{"compound": "amorphous In-Ga-Zn-O (In:Ga:Zn = 1:1:2)", "system": "Zn atom (bonded to 4 O; 3.99 Å from the defect) at interstitial H (charge -1; as a hydroxyl; nearest metals Zn at 2.6 Å, Zn at 2.6 Å, Ga at 2.6 Å, Ga at 2.6 Å and In at 2.9 Å)", "method": "DFT-r2SCAN", "remark": "not checked against measurements; a learned potential made the glass; metals trap two of the electrons, and in HSE06 such forms are almost never as stable as charge +1; includes a lasting rearrangement of the glass; without the cell's charged background, about 0.2 eV higher per unit of positive charge; with the core hole its sign may differ", "initial-state Zn 1s binding-energy shift (relative to its element's mean in the defect-free film) [eV]": -0.24, "initial-state Zn 1s binding-energy shift (relative to the same atom without the defect) [eV]": -0.16}
{"compound": "pristine Ru(0001)", "system": "bis(cyclopentadienyl)nickel adsorbed, slab cell with a surface area of 1.01 nm²", "method": "RPBE//r²SCAN+rVV10", "remark": "not checked against measurements; crowded by its periodic images; the adsorbed molecule has a nearly broken bond", "molecular adsorption energy (negative if bound) [eV]": -0.92}
{"compound": "the gas-phase silylation Si(CH3)4 + Si2H6 → CH3Si(CH3)2SiH3 + SiH3CH3", "method": "PW6B95-D3(BJ)//ωB97X-D3(BJ)", "remark": "not checked against measurements", "reaction enthalpy at 298 K [kJ/mol]": 7.3}
{"compound": "PF3 adsorbate on Si-terminated RhSi(011) with the MnP structure (lattice axes b < a < c)", "method": "r²SCAN+rVV10//rev-vdW-DF2", "remark": "the same calculation in rev-vdW-DF2 missed its lab check on binding energies", "harmonic free energy of adsorption at 10 Pa (200 °C) [eV]": -0.19, "harmonic free energy of adsorption at 10 Pa (300 °C) [eV]": 0.06, "harmonic free energy of adsorption at 10 Pa (400 °C) [eV]": 0.30}
{"compound": "pair of neutral Na and Te atoms in vacuum", "system": "lowest electronic state found, positive when Te carries the partial positive charge", "method": "scalar-relativistic r²SCAN", "remark": "the basis may hold a barely bound electron too tightly", "dipole moment (0.2 Å apart) [D]": -1.96, "dipole moment (0.4 Å apart) [D]": 0.74}
{"compound": "the gas-phase reaction BH2OC(CF3)(CHC(CF3)(O)) → BOC(CF3)(CHC(CF3)(O)) + H2", "method": "rev-vdW-DF2//PBE0-D3(BJ)", "remark": "not checked against measurements", "reaction enthalpy at 298 K [kJ/mol]": 203.2}
{"compound": "monolayer 1T-SnSe2 (free-standing) containing O2_Se", "method": "rev-vdW-DF2", "remark": "a lower bound, as the guest's own compounds aren't counted; not checked against measurements", "formation energy when neutral (Sn-rich, with O from O2 gas) [eV]": -3.03, "formation energy when neutral (Se-rich, with O from O2 gas) [eV]": -2.62}
{"compound": "otherwise H-passivated (110) surface of Si", "system": "loss peak (mostly the Si-H stretch of SiH bonded to three Si) in the infrared difference spectrum (after less before, reacting groups only, field normal to the surface, 20 cm-1 line width) of the step BH3(g) → BH2* + H* (at two bonded surface atoms (bare Si and bare Si)), A_cell = 1.3 nm²", "method": "r²SCAN+rVV10", "remark": "not checked against measurements; this method's intensities are noisy on Si and Ge, and weak ones by twofold or more; the product may have lower forms", "infrared intensity lost (per cell, as that of one line of the same height) [km/mol]": 16}